First-principles data

According to r2SCAN+rVV10, a (0001)-oriented Cs1 Ho1 Te2 surface (R-3m) (remark: 4f levels left out) has an ionization potential of 1.52 eV.
According to r2SCAN meta-GGA, a (001)-oriented Ag3 S4 Sb1 surface (I-42m) has an ionization potential of 5.63 eV.